DFT results

[r2SCAN meta-GGA] LiSrEuPoO6 (space group Pc): calculated electronic band gap = 0.6 eV
[r2SCAN meta-GGA] Mg2AgGa9 (space group P4/mmm): L* (CIELAB colour) = 94, redness (a*) = 2, CIELAB yellow-blue coordinate b* = 1, C* (CIELAB color) = 2
[r2SCAN meta-GGA] EuAlF5 (space group Immm): local magnetic moment on Eu = 6.74 Bohr magnetons
[r2SCAN meta-GGA] CuGa2Al (space group P21/m): free-carrier plasma frequency = 7.94 eV, Fermi velocity v_F (rms) = 12.0 ×10⁵ m/s, ρ_0 × λ = 9.94 ×10⁻¹⁶ Ω m², lowest free-carrier plasma energy = 5.73 eV, maximum plasma frequency = 9.06 eV, ρ × λ (best axis) = 8.02 ×10⁻¹⁶ Ω m²
[r2SCAN meta-GGA] MgZn2Al2 (space group I4/mmm): EFG V_zz (Mg) = 0.41 ×10²¹ V/m², magnesium electric field gradient (EFG) asymmetry parameter = 0.00, magnitude of the Mg quadrupole coupling constant = 1.97 MHz, highest zero-field quadrupole resonance frequency of the Mg nuclei = 0.590 MHz, EFG V_zz (Zn) = -6.21 ×10²¹ V/m², zinc electric field gradient (EFG) asymmetry parameter = 0.00
[r2SCAN meta-GGA] Mg4Ag2ZnGa2 (space group P-1): real part ε_1 of the complex permittivity for 633 nm light = -21, imaginary permittivity ε″ at 633 nm = 32
[r2SCAN meta-GGA] VCuZn (space group Cmme): Bader partial charge averaged over V sites = 0.35 e, Bader partial charge averaged over Cu sites = -0.39 e, Bader partial charge averaged over Zn sites = 0.04 e
[r2SCAN meta-GGA] Ba2CaGa3Sn4 (space group P-4m2): λ at the reflectance dip = 480 nm, dip reflectance = 52 %
[r2SCAN meta-GGA] cesium pentafluorotellurate(IV) (space group Pnma): elastic modulus c11 = 12.6 GPa, elastic modulus c12 = 11.1 GPa, elastic modulus c13 = 10.7 GPa, elastic modulus c22 = 22.1 GPa, elastic modulus c23 = 12.3 GPa, elastic modulus c33 = 28.5 GPa
[r2SCAN + SOC] CuScAs2O7 (space group C2): valence-band spin splitting = 9 meV, linear-in-k valence-band spin-splitting parameter = 0.05 eV Å, energy separation of the spin-split conduction bands = 0.00 meV
[r2SCAN meta-GGA] VNi4Ru (space group Cmcm): partial DOS of V 3d states at E_F per eV and V atom = 0.45, partial DOS of Ni 3d states at E_F per eV and Ni atom = 0.54, partial DOS of Ru 4d states at E_F per eV and Ru atom = 0.53
[r2SCAN meta-GGA] Fe7Al4Ge6 (space group Im-3m): unscreened Drude plasma frequency ħω_p = 2.18 eV, lowest bulk plasmon energy = 18.96 eV, solar absorptance α_s (opaque) = 46 %, T_lum (film thickness 10 nm) = 17 %, mean ε2 over 800–2500 nm (interband only, no Drude term) = 29
[r2SCAN+U shifted to the HSE06 gap] monoclinic ferric arsenate: n(589 nm) at 17° from the a axis = 1.94, refractive index at 41° from [001] at a wavelength of 589 nm = 1.95, refractive index n along [010] at λ = 589 nm = 1.97
[r2SCAN+rVV10] CsZnInAs2 (space group C2/m): cell volume per atom = 30 Å³/atom
[r2SCAN meta-GGA] Y5Si2Sb (space group I4/mcm): unsigned on-site spin magnetic moment (Y, w/ SOC) = 0.16 Bohr magnetons, total spin moment (SOC included) = 1.98 μB per formula unit
[r2SCAN meta-GGA] CaLa2Y4 (space group R-3m): d(log moment)/d(log volume) = 1.44, hydrostatic bulk modulus = 30.2 GPa
[r2SCAN meta-GGA] InZrF5 (space group C2/c): ΔH_f = -3.4 eV per atom
[r2SCAN+rVV10 shifted to the HSE06 gap] Cs3LaEr2Se6 (space group C2/m): long-wavelength limit of the optical refractive index n_∞ = 2.27, high-frequency relative permittivity = 5.13, index of refraction n for 589 nm light = 2.41, birefringence Δn at long wavelengths = 0.072, optical birefringence at 589 nm = 0.100, constringence = 11
[r2SCAN+rVV10 shifted to the HSE06 gap] Cs3Hg2Cl2F5 (space group I4/mmm): long-wavelength limit of the optical refractive index n_∞ = 1.71, high-frequency relative permittivity = 2.94, index of refraction n for 589 nm light = 1.74, birefringence Δn at long wavelengths = 0.072, optical birefringence at 589 nm = 0.079, constringence = 33
[r2SCAN meta-GGA] Ca8N5 (space group F-43m): B_0 = 58 GPa
[r2SCAN+rVV10 shifted to the HSE06 gap] Eu(OH)Br·2H2O (space group P4/nmm): index of refraction at 589 nm for light polarized perpendicular to the c-axis = 1.76, real part of the refractive index for E ∥ c at 589 nm = 1.74
[r2SCAN+rVV10] GaSnSe (space group R-3m): ΔH_f = -0.3 eV per atom
[r2SCAN meta-GGA] Sc7Au2S2 (space group Imm2): free-carrier plasma frequency = 2.22 eV, Fermi velocity v_F (rms) = 2.59 ×10⁵ m/s, ρ_0 × λ = 27.5 ×10⁻¹⁶ Ω m², lowest free-carrier plasma energy = 1.11 eV, maximum plasma frequency = 3.44 eV, ρ × λ (best axis) = 12.0 ×10⁻¹⁶ Ω m²
[r2SCAN+rVV10] Cs4AuBrF2 (space group I4/mmm): m* of holes parallel to the (001) plane = 0.65 m0, effective hole mass along the crystallographic c axis = 0.54 m0
[r2SCAN meta-GGA] Co3Rh4 (space group I4/mmm): N(E_F) = 0.96 per eV per atom
[r2SCAN + SOC] sodium aluminate (space group P41212): r2SCAN E_g w/ SOC = 4.42 eV
[r2SCAN+rVV10] thulium oxyiodide (space group P4/nmm): ΔH_f = -3.1 eV per atom
[r2SCAN meta-GGA] ScTi3Rh12 (space group P4/mmm): Bader partial charge averaged over Sc sites = 1.60 e, Bader partial charge averaged over Ti sites = 1.56 e, Bader partial charge averaged over Rh sites = -0.52 e
[r2SCAN meta-GGA] La3Ir2Si4 (space group C2/m): cell volume per atom = 21 Å³/atom
[r2SCAN meta-GGA] LiCeGe2 (space group Pnma): d(log moment)/d(log volume) = 0.52, hydrostatic bulk modulus = 54.5 GPa
[HSE06 hybrid DFT] Sr3BiAs (space group Pmmn): calculated electronic band gap = 1.2 eV
[r2SCAN meta-GGA] ZrAu6In (space group C2/m): n(In 5p) per atom summed over filled states = 2.5, normalized first moment of the occupied In 5p projected density of states about E_F = -4.14 eV